Simulation summary

- potassium nitrate-III: r²SCAN electron band mass 2.73 m₀
- Zr2SnS6 (C2/m): rVV10 electron band mass 0.63 m₀
- BaO4IBr (#41): AM05 electron band mass 0.77 m₀
- NaZnP (P-6m2): TASK electron band mass 0.62 m₀
- ordered KSe0.25S0.75 (#156): DFT-LDA electron band mass 0.53 m₀
- RbBaBO3 (C2/m): OFR2 electron band mass 0.58 m₀
- ordered Ga0.5Al0.5Sb (#25): AM05 electron band mass 0.05 m₀
- Cd2HgSeTe2 (#5): r²SCAN electron band mass 0.25 m₀
- MgGa2Se4 (I-4): r2SCAN+D3(BJ) electron band mass 0.21 m₀
- ordered Cs0.5K0.5S (#44): r²SCAN electron band mass 0.72 m₀
- Sr3SSe2 (#164): LMBJ electron band mass 0.46 m₀
- CuIn5S4Se4 (P-42m): EV93 electron band mass 0.19 m₀
- MgZnGeO4 (Imma): r2SCAN+D3(BJ) electron band mass 0.29 m₀
- GaBrI2 (C2/m): DFT-LDA electron band mass 0.38 m₀
- MgBi2HfO6 (#146): r²SCAN electron band mass 0.63 m₀
- Al7P5As2 (#160): r²SCAN electron band mass 0.33 m₀
- Mg2Hf2GeO8 (C2): AM05 (remark: doubtful) electron band mass 0.82 m₀
- ZnAlBS4 (#82): LDA+U electron band mass 0.54 m₀
- NaYBi2O6 (R3): HSE electron band mass 0.47 m₀
- CaGa4P4S (#160): GGA-PBEsol electron band mass 0.14 m₀
- BaSrMnTeO6 (#216): r²SCAN (remark: not the ground state) electron band mass 0.33 m₀
- Cs2AuBr (#225): r²SCAN electron band mass 0.41 m₀
- Cu3TaS3Se (R3m): GGA-PBEsol electron band mass 1.20 m₀
- Cs2SrPb2Se2S2 (#12): GGA-PBEsol (remark: doubtful) electron band mass 0.36 m₀